formula, space group, case, functional, remark, lowest q = 0 optical phonon frequency ν_opt (minus sign if imaginary) [cm-1]
KNa2Cl3, Immm, -, PET-OMat-S (machine-learned potential), -, 61.84
ordered AlAs0.5Sb0.5, R3m, -, LDA, -, 57.46
Pb4SnSe4Te, R3m, -, PET-OMat-S (machine-learned potential), -, 20.86
In4GaSb5, Cm, -, PET-MAD-S 1.6 (machine-learned potential), -, 42.89
Ta2Mo3, Fmmm, -, PBE, -, 80.11
CoCuAs4, P-1, -, PET-OMat-S (machine-learned potential), -, 74.53
WIrO4, Cmmm, -, PBEsol, -, 114.3
FeAs4, C2/c, -, PET-OMat-S (machine-learned potential), -, 65.35
InCu3O2, R-3m, -, SevenNet-0 (machine-learned potential), doubtful: it relaxed to a cell whose proportions differ from the given one's by over 8%, 81.44
V2CrFe, P4/mmm, -, PBEsol, -, 158.0
Pd2Ni3, I4/mmm, -, MEAM (force field), -, 93.59
graphite (C), P63/mmc, "sheet, 2 layers", r2SCAN+rVV10, -, 30.60
PdNiInSb, Pmn2_1, -, PET-OMat-S (machine-learned potential), -, 52.62
Hg2SSe, P63mc, -, PET-MAD-S 1.6 (machine-learned potential), -, 18.62
TiPdSi2, Pmn2_1, -, PET-OMAD-S (machine-learned potential), -, 96.80
TiMoN, P3m1, -, PBEsol, -, 197.3
Ga2Al3P4As, R3m, -, PBE, -, 59.67
InGaAlP3, Imm2, -, r2SCAN, -, 79.41
ZnSnO3, C2/m, -, MACE-MPA-0 (machine-learned potential), -, 71.81
Ti3CoPd2Ge3, Amm2, -, SevenNet-l3i5 (machine-learned potential), -, 77.78
MoCrSi2, P2_1, -, PET-OMat-S (machine-learned potential), -, 143.8
Pb6SeS5, C2/m, -, PET-OMat-S (machine-learned potential), -, 24.85
Ge2SbAuTe5, P3m1, -, PET-OMat-S (machine-learned potential), -, -52.64
LaCeO2Te, I4mm, -, MACE-MPA-0 (machine-learned potential), -, 69.73